Computed values

formula  space group  system  theory  remark  result
wurtzite GaN  P6_3mc, hexagonal  point defect Ga_N, total magnetization (μB): 0 for q = +4, 1 for q = +3  DD-r2SCAN + one-dimensional multiphonon theory with HSE06 coupling  one charge is never the lowest (negative U); other routes probably dominate; the repulsion is overstated; depends on where the coupling is taken; such values missed their lab check badly, and real capture can be far faster  direct multiphonon-emission cross section for valence-band hole capture at 300 K, q = +3 3.7e-23 cm²
β-Ga2O3  C2/m, monoclinic  point defect As_O, 3-coordinate O site, mean O–Ga bond length 1.91 Å, spin-only moments 0 μB (charge +3) and 1 μB (charge +2), charge +3 in a higher-lying local minimum  HISS + one-dimensional multiphonon theory with HSE06 coupling  it has rearranged away from the named sites; one charge is never the lowest (negative U); the carrier changes its orbital on the way; from an extrapolated curve; near or past the s-wave limit, so it only shows fast capture; such values missed their lab check badly, and real capture can be far faster  electron capture cross section by direct multiphonon emission at 300 K for the defect in charge state +3 2.4e-13 cm²
β-Si3N4  P6_3/m, hexagonal  H_i-O_i associate, spin-polarized, total moment 1 μB at charge state 0 and 0 μB at charge state -1, not the lowest-energy structure but a metastable one at charge state 0  DD-r2SCAN + one-dimensional multiphonon theory with HSE06 coupling  one charge is never the lowest (negative U); from an extrapolated curve; near or past the s-wave limit, so it only shows fast capture; such values missed their lab check badly, and real capture can be far faster  direct multiphonon-emission cross section for valence-band hole capture at 300 K, q = -1 1.2e-13 cm²
α-quartz SiO2  P3_221, trigonal  point defect Fe_i, spin-polarized, total moment 3 μB at charge state -1 and 2 μB at charge state -2, not the lowest-energy structure but a metastable one at charge state -1  r2SCAN + one-dimensional multiphonon theory with HSE06 coupling  the repulsion is overstated; such values missed their lab check badly, and real capture can be far faster  electron capture cross section by direct multiphonon emission at 300 K for the defect in charge state -1 2.2e-19 cm²
monoclinic HfO2  -  point defect B_Hf, total magnetization (μB): 1 for q = 0, 0 for q = -1  r2SCAN + one-dimensional multiphonon theory with HSE06 coupling  it has rearranged away from the named sites; the host also self-traps holes; from an extrapolated curve; near or past the s-wave limit, so it only shows fast capture; such values missed their lab check badly, and real capture can be far faster  direct multiphonon-emission cross section for valence-band hole capture at 300 K, q = -1 3.8e-15 cm²
4H-SiC  -  P_Si-H_i associate, Si(h) site, total magnetization 1 μ_B (q = +1) and 0 μ_B (q = 0), metastable structure at q = 0  HSE06 + one-dimensional multiphonon theory  one charge is never the lowest (negative U); from an extrapolated curve; other routes probably dominate; such values missed their lab check badly, and real capture can be far faster  electron capture cross section by direct multiphonon emission at 300 K for the defect in charge state +1 3e-20 cm²; electron capture cross section by direct multiphonon emission at 150 K for the defect in charge state +1 2.1e-20 cm²; electron capture cross section by direct multiphonon emission at 450 K for the defect in charge state +1 7.7e-20 cm²; nonradiative electron capture coefficient at 300 K, direct multiphonon emission, for a center initially in charge state +1 6e-13 cm³/s; apparent activation energy for thermally activated electron capture, from σn(T) near 300 K, capture at charge +1 0.04 eV
InGaZnO4  P2/m, monoclinic  point defect Se_O, cation-ordered cell, O site with 2 Ga + 2 Zn neighbours and average bond length 2.03 Å, M = 0 μB at charge +2, M = 1 μB at charge +1  HSE06 + one-dimensional multiphonon theory  one charge is never the lowest (negative U); one vibration describes it poorly; from an extrapolated curve; other routes probably dominate; such values missed their lab check badly, and real capture can be far faster  electron capture cross section by direct multiphonon emission at 300 K for the defect in charge state +2 1.8e-16 cm²; electron capture cross section by direct multiphonon emission at 150 K for the defect in charge state +2 2.6e-18 cm²; electron capture cross section by direct multiphonon emission at 450 K for the defect in charge state +2 9.4e-16 cm²; nonradiative electron capture coefficient at 300 K, direct multiphonon emission, for a center initially in charge state +2 4.3e-09 cm³/s; apparent activation energy for thermally activated electron capture, from σn(T) near 300 K, capture at charge +2 0.13 eV
monoclinic ZrO2  P2_1/c, monoclinic  point defect In_Zr, total magnetization (μB): 1 for q = 0, 0 for q = -1  HSE06 + one-dimensional multiphonon theory  the same atoms are lower as another defect; the host also self-traps holes; from an extrapolated curve; near or past the s-wave limit, so it only shows fast capture; such values missed their lab check badly, and real capture can be far faster  direct multiphonon-emission cross section for valence-band hole capture at 300 K, q = -1 9.5e-14 cm²; direct multiphonon-emission cross section for valence-band hole capture at 150 K, q = -1 1.1e-13 cm²; direct multiphonon-emission cross section for valence-band hole capture at 450 K, q = -1 9e-14 cm²; direct multiphonon rate coefficient for hole capture at T = 300 K into the defect with initial charge q = -1 6.1e-07 cm³/s; Ea of the hole-capture cross-section σp(T) around 300 K (initial charge state q = -1) 0.00 eV
c-Si  -  Se_Si-H_i associate, total magnetization (μB): 0 for q = +1, 1 for q = 0  HSE06 + one-dimensional multiphonon theory  depends on the cell's size; from an extrapolated curve; near or past the s-wave limit, so it only shows fast capture; such values missed their lab check badly, and real capture can be far faster  electron capture cross section by direct multiphonon emission at 300 K for the defect in charge state +1 1.8e-13 cm²; electron capture cross section by direct multiphonon emission at 150 K for the defect in charge state +1 4e-13 cm²; electron capture cross section by direct multiphonon emission at 450 K for the defect in charge state +1 1e-13 cm²; nonradiative electron capture coefficient at 300 K, direct multiphonon emission, for a center initially in charge state +1 3.7e-06 cm³/s; apparent activation energy for thermally activated electron capture, from σn(T) near 300 K, capture at charge +1 -0.03 eV